Relaxed structures from a DFT study of the reaction Si2H6* → 2 SiH3* on Si-terminated CoSi2(111) precovered with 2.7 (Cp) per nm²

They can include metastable forms and reference structures, such as a clean host or a free molecule. Learned potentials proposed many of the starting structures, and made any amorphous part.

A slab (C20Co48H20Si96), relaxed in rev-vdW-DF2 with the first 72 atoms held:
184
Lattice="13.1029 0 0 -6.5515 11.3475 0 0 0 30" pbc="T T F"
Si 4.368 0 6
Si 10.919 0 6
Si 1.092 1.891 6
Si 7.643 1.891 6
Si -2.184 3.783 6
Si 4.368 3.783 6
Si 1.092 5.674 6
Si 7.643 5.674 6
Si -2.184 7.565 6
Si 4.368 7.565 6
Si -5.46 9.456 6
Si 1.092 9.456 6
Co 2.184 0 6.772
Co 8.735 0 6.772
Co -1.092 1.891 6.772
Co 5.46 1.891 6.772
Co 2.184 3.783 6.772
Co 8.735 3.783 6.772
Co -1.092 5.674 6.772
Co 5.459 5.674 6.772
Co -4.368 7.565 6.772
Co 2.184 7.565 6.772
Co -1.092 9.456 6.772
Co 5.459 9.456 6.772
Si 0 0 7.544
Si 6.551 0 7.544
Si 3.276 1.891 7.544
Si 9.827 1.891 7.544
Si 0 3.783 7.544
Si 6.551 3.783 7.544
Si -3.276 5.674 7.544
Si 3.276 5.674 7.544
Si 0 7.565 7.544
Si 6.551 7.565 7.544
Si -3.276 9.456 7.544
Si 3.276 9.456 7.544
Si 2.184 0 9.088
Si 8.735 0 9.088
Si -1.092 1.891 9.088
Si 5.46 1.891 9.088
Si 2.184 3.783 9.088
Si 8.735 3.783 9.088
Si -1.092 5.674 9.088
Si 5.459 5.674 9.088
Si -4.368 7.565 9.088
Si 2.184 7.565 9.088
Si -1.092 9.456 9.088
Si 5.459 9.456 9.088
Co 0 0 9.861
Co 6.551 0 9.861
Co 3.276 1.891 9.861
Co 9.827 1.891 9.861
Co 0 3.783 9.861
Co 6.551 3.783 9.861
Co -3.276 5.674 9.861
Co 3.276 5.674 9.861
Co 0 7.565 9.861
Co 6.551 7.565 9.861
Co -3.276 9.456 9.861
Co 3.276 9.456 9.861
Si 4.368 0 10.633
Si 10.919 0 10.633
Si 1.092 1.891 10.633
Si 7.643 1.891 10.633
Si -2.184 3.783 10.633
Si 4.368 3.783 10.633
Si 1.092 5.674 10.633
Si 7.643 5.674 10.633
Si -2.184 7.565 10.633
Si 4.368 7.565 10.633
Si -5.46 9.456 10.633
Si 1.092 9.456 10.633
Si 6.553 0.004 12.178
Si 3.274 1.899 12.176
Si 9.842 1.905 12.189
Si 0.005 3.782 12.173
Si 6.548 3.783 12.165
Si 3.261 5.687 12.193
Si 9.828 5.669 12.182
Si 0 7.551 12.17
Si 6.54 7.569 12.171
Si -3.281 9.428 12.186
Si 3.282 9.456 12.166
Si 6.552 11.335 12.181
Co 4.352 0.001 12.909
Co 1.095 1.886 12.929
Co 7.649 1.894 12.943
Co 4.364 3.786 12.937
Co 7.638 5.675 12.937
Co 1.1 9.449 12.935
Co 4.369 11.345 12.941
Co -2.159 3.807 12.968
Co 1.07 5.668 12.983
Co -2.175 7.529 12.982
Co 4.361 7.577 12.978
Co 7.642 9.444 12.956
Si -1.093 9.455 13.613
Si -1.089 1.891 13.69
Si 5.461 1.892 13.68
Si 2.183 3.783 13.69
Si 8.741 3.787 13.669
Si 5.456 5.675 13.655
Si 2.174 7.566 13.689
Si 8.729 7.553 13.699
Si 5.46 9.46 13.732
Si -4.369 11.333 13.705
Si 2.189 11.344 13.679
Si -1.086 5.679 13.819
Si 4.336 0.044 15.212
Si 1.13 1.869 15.211
Si 7.637 1.912 15.273
Si -2.133 3.794 15.284
Si 4.388 3.773 15.264
Si 1.068 5.655 15.306
Si 7.64 5.653 15.255
Si -2.154 7.535 15.319
Si 4.373 7.631 15.319
Si 7.619 9.447 15.28
Si 1.062 9.46 15.254
Si 4.361 11.33 15.258
Co -1.142 9.509 15.848
Co 8.781 3.778 15.936
Co 5.462 5.678 15.914
Co 8.727 -0.001 15.965
Co -1.069 1.871 15.98
Co 5.458 1.896 15.973
Co 2.19 3.755 15.979
Co 2.134 7.558 15.963
Co 8.726 7.567 15.985
Co -4.368 11.34 16.029
Co 5.475 9.516 16.108
Co -1.065 5.693 16.247
Si 0.034 0.048 16.649
Si 9.83 1.881 16.619
Si 3.293 5.69 16.567
Si -3.266 9.454 16.644
Si -0.017 11.329 16.605
Si 3.296 1.878 16.694
Si 0.03 3.697 16.695
Si 9.74 5.684 16.652
Si 6.56 7.517 16.743
Si 3.204 9.455 16.738
Si 6.597 3.793 16.755
Si -0.037 7.758 16.821
H -0.978 5.698 18.09
C 5.469 9.569 18.201
C -0.502 4.677 18.317
C 6.091 8.21 18.551
C 3.978 9.477 18.557
C 6.542 3.819 18.734
H 5.964 10.396 18.741
H 10.691 3.561 18.816
H 1.638 5.312 18.816
C -0.181 8.054 18.801
H 5.458 3.942 18.905
H 6.723 1.575 19.052
C -1.392 3.801 19.105
C 0.754 4.749 19.11
H 7.286 5.946 19.115
H -2.281 7.193 19.097
H 7.036 8.27 19.115
H 1.314 9.755 19.09
H 3.572 10.345 19.099
H 0.418 7.219 19.204
C 4.994 7.461 19.209
C -1.61 8.046 19.201
C 3.837 8.162 19.22
C 0.289 9.405 19.191
C 7.135 2.562 19.252
C 7.42 4.881 19.284
H 5.112 6.453 19.607
H 2.892 7.796 19.627
C -1.941 9.275 19.704
C -0.763 10.113 19.708
C 8.26 2.86 19.964
C 8.431 4.3 19.992
H -2.926 9.576 20.062
H -0.73 11.137 20.076
C -0.706 3.358 20.202
C 0.617 3.936 20.202
H 8.922 2.139 20.445
H 9.247 4.824 20.488
H 1.388 3.741 20.946
H -1.088 2.667 20.953
